CaRh2Al2 (P4/mbm, #127), (100) surface plane, 7.4 Å thick layer by r²SCAN => work function φ 4.40 eV
La2Rh3Ge (P63/mmc, #194), (10-10) surface plane, 14.6 Å thick layer by HISS => density of states within about 0.2 eV of the Fermi energy 0.455 states/eV per atom
hexagonal palladium monotelluride, (10-10) surface plane, 7.2 Å thick layer by HSE06 (remark: doubtful: it includes the strain energy of another functional's geometry) => surface formation energy 0.33 J/m²
Nb4VGa3 (I4/mcm), (101) surface, 6.7 Å film by r²SCAN+SOC (remark: doubtful: it includes the strain energy of another functional's geometry) => surface formation energy 2.31 J/m²
HfNb2Mo8 (C2/m, #12), (001) surface plane, 6.9 Å thick layer by r²SCAN => ⟨dNN⟩ 2.600 Å, slab thickness d between the centres of the outermost atoms 5.885 Å, minimum nearest-neighbour distance 2.483 Å
FePt4 (I4/m, #87) by PBEsol => mean atomic volume 14.5 Å3/atom
cadmium metaniobate (CdNb2O6) (P-31m, #162) by r²SCAN => unit-cell parameter a 5.275 Å, lattice parameter c 4.764 Å, density ρ 5.701 g/cm^3, ⟨dNN⟩ 2.027 Å, avg. distance from Cd to its 6 NNs 2.337 Å; vs experiment: CdNb2O6 (Pbcn): density 5.93 g/cm³ (single crystal, 290 K)
HoNi2Ge2 (I4/mmm, #139) by PBEsol (remark: not the ground state) => mean atomic volume 15.7 Å3/atom
BaCaCdPAs (Cmc21, #36), (100) surface plane, 8.7 Å thick layer by SCAN => IP 3.81 eV
HfTa2TiSe8 (Cm, #8) by LDA (remark: doubtful: it includes the strain energy of another functional's geometry) => ΔEf -1.00 eV atom⁻¹
geikielite (magnesium titanate), chromium incorporated on the titanium sublattice (Cr_{Ti}), substitution level 1/8 by PBEsol => calculated energy separation between the highest filled and lowest empty states 0.099 eV
TaCr2 (Fd-3m), Zr substituting for Cr, 1 in 16 by HSE06 => density of states within about 0.4 eV of the Fermi energy 0.543 states/eV per atom